{"formula": "low-density a-InGaZnO₄ model with ρ = 5.53 g·cm⁻³", "case": "Zn atom (bonded to 3 O; to 4 O without the defect; 2.74 Å from the defect) at interstitial H (charge -1; as a hydroxyl; nearest metals Ga at 2.4 Å, Ga at 2.5 Å, Zn at 2.5 Å, Zn at 2.7 Å and In at 2.9 Å)", "xc": "r2SCAN meta-GGA", "remark": "such values missed their lab check; a learned potential made the glass; metals trap two of the electrons, and in HSE06 such forms are almost never as stable as charge +1; includes a lasting rearrangement of the glass", "⁶⁷Zn quadrupolar coupling constant C_Q [MHz]": 52.9, "asymmetry ηQ of the quadrupole coupling tensor": 0.36}
{"formula": "nitrided SiO₂ on the 4H-SiC{0001} faces", "case": "O vacancy (charge +2; 3.0 Å into the amorphous SiO2 from the interface at the Si face (0001) of 4H-SiC; nearest its centre are Si at 1.8 Å, O at 2.0 Å and O at 2.1 Å) in a stack", "xc": "PBEsol on HSE06 geometries", "remark": "atoms' shifts narrowly missed their lab check; one small model of the interface", "O 1s ΔBE due to the defect (initial state, single atom, r = 3.0 Å from the defect centre) [eV]": 1.08, "Si 2p ΔBE due to the defect (initial state, single atom, r = 3.1 Å from the defect centre) [eV]": 1.02, "O 1s ΔBE due to the defect (initial state, single atom, r = 3.1 Å from the defect centre) [eV]": 0.94, "Si 2p ΔBE due to the defect (initial state, single atom, r = 3.2 Å from the defect centre) [eV]": 1.12}
{"formula": "hexafluoroacetylacetone (enol) adsorbed on amorphous Si3N4 with 4.3 NH2 and 4.3 NH per nm²", "case": "molecular adsorption, coverage 0.86 nm⁻²", "xc": "ωB97M-V//r2SCAN+rVV10", "remark": "not checked against measurements; one small patch, and a learned potential made the glass; the surface is metastable, as it has a lower form; at best metastable, as a reacted form is lower in r2SCAN+rVV10", "electronic adsorption energy ΔE_ads, exothermic negative [eV]": -0.83}
{"formula": "gas-phase dissociation TaCl4(OSiMe3)⁻ → TaCl3(OSiMe3) + Cl⁻", "xc": "ωB97M-V//ωB97X-D3(BJ)", "remark": "not checked against measurements", "energy change on dissociation at 0 K [eV]": 2.59}
{"formula": "Zn on Sn's site in free-standing monolayer SnO", "xc": "HSE06 hybrid DFT", "remark": "such sites, shapes and spins missed their lab check", "spin magnetic moment per supercell, charge state 0 [μB]": 0.0, "nearest-neighbor distance of the Zn atom (to O) in the 0 charge state [Å]": 1.98, "net Bader charge of Zn in the 0 charge state [e]": 1.32, "spin magnetic moment per supercell, charge state -1 [μB]": 1, "nearest-neighbor distance of the Zn atom (to O) in the -1 charge state [Å]": 2.15, "net Bader charge of Zn in the -1 charge state [e]": 0.75}
{"formula": "initially clean Al(110) after adsorption of 13.3 F atoms per nm²", "case": "surface unit cell of 0.90 nm²", "xc": "r2SCAN+rVV10", "remark": "a rebuilt layer, which a real surface needn't reach", "initial mean Bader charge of surface Al later bonded to 1 added F [e]": 0.00, "⟨q_Bader⟩ after modification, surface Al coordinated by 1 added F [e]": 0.37, "pre-modification average Al–Al back-bond distance (bonds that remain unbroken) at surface Al sites that bind 1 added F [Å]": 2.813, "mean Al–Al back-bond length after modification, intact back bonds of surface Al bonded to 1 added F [Å]": 2.771}
{"formula": "Hf₀.₅Zr₀.₅O₂ on SiO₂ (both amorphous)", "case": "O atom (bonded to 2 Si at 1.57 Å with an angle of 172°; 6.0 Å into the amorphous SiO2 from the interface) in a stack", "xc": "HSE06 hybrid DFT", "remark": "one small model of the interface", "ground-state IAO charge of O [e]": -0.93}
{"formula": "amorphous In-Ga-Zn oxide (In:Ga:Zn = 3:1:2)", "case": "O atom (neighbours Ga at 1.81 Å (which has 4 O), Zn at 1.90 Å (5 O), In at 2.23 Å (6 O); 3.4 Å from the defect) at an O vacancy (charge 0; the missing O was bonded to 2 In and 1 Ga; nearest metals In at 1.7 Å, In at 2.3 Å, Ga at 2.4 Å, Ga at 3.1 Å and Zn at 3.5 Å)", "xc": "r2SCAN with a full core hole", "remark": "such values missed their lab check; a learned potential made the glass; it may ionize in a larger cell", "ΔE_onset (O K-edge XAS, relative to the same atom without the defect) [eV]": -0.22, "O K-edge XAS centroid shift vs. the same atom in the defect-free structure [eV]": 0.21}
{"formula": "Al(CH₃CH(CH₂)CH₃)F₂/RhAl(110) (Al/Rh-terminated)", "xc": "optB88-vdW//rev-vdW-DF2", "remark": "the same calculation in rev-vdW-DF2 missed its lab check", "adsorbate binding energy (negative = attractive) [eV]": -2.14, "reaction energy to form it from solid aluminum and gaseous CH₄, HF and H₂ [eV]": -2.56}
{"formula": "bare W(110)", "case": "reaction EtI → C2H5* + I* (EtI = iodoethane), 1.13 nm² cell", "xc": "rev-vdW-DF2//r2SCAN+rVV10", "remark": "not checked against measurements", "ΔEr for forming the adsorbed products from the non-interacting reactants [eV]": -3.28}
{"formula": "surface reaction Al(CH₃)₂BrCl(ads) + TiBr₃(ads) → Ti(CH₃)Br₃(ads) + Al(CH₃)BrCl(ads) on Al-terminated Al₃Ti(110)", "xc": "r2SCAN+rVV10//rev-vdW-DF2", "remark": "this method puts whole depositions too far uphill; may include the slab's own magnetism; the program warned about an electronic state", "reaction energy with each species adsorbed separately [eV]": -0.59}
{"formula": "aluminium nitride", "sg": "P6₃mc, hexagonal", "case": "ordered alloy formed by replacing 1 out of every 4 Al atoms with Sc, B4 parent lattice, cell formula Al₃ScN₄, cell symmetry P3m1, total charge 0, complete (0001) planes of Sc, [0001] tensile test under uniaxial stress conditions", "xc": "r2SCAN meta-GGA", "true tensile stress at 1% strain [GPa]": 2.62, "true tensile stress at 2.5% strain [GPa]": 6.84, "true tensile stress at 5% strain [GPa]": 14.1, "true tensile stress at 7.5% strain [GPa]": 21.3, "true tensile stress at 10% strain [GPa]": 27.7, "true tensile stress at 12.5% strain [GPa]": 32.6}